Computed values

Task: estimate the r2SCAN+U result for BaFe3(CO3)4 (R3).
Answer: calculated E_g (direct) 3.17 eV

Q: What does r2SCAN+rVV10 give for CdHfBr₆ (#163)?
A: The energy separation ΔE to the next valence band is 0.00 eV.

Q: What does r²SCAN give for Sc₂Se (#164)?
A: The worst-axis resistivity scaling figure of merit ρ_0 × λ is 41.8 ×10⁻¹⁶ Ω m².

Task: estimate the r2SCAN+rVV10 result for FrK₂Ag₃P₂ (#166).
Answer: 3p orbital population per K atom (occupied states) 6.0, occupied K 3p band centre relative to the VBM -14.53 eV, 4d orbital population per Ag atom (occupied states) 9.8, occupied Ag 4d band centre relative to the VBM -4.20 eV, 3p orbital population per P atom (occupied states) 4.4 and occupied P 3p band centre relative to the VBM -1.56 eV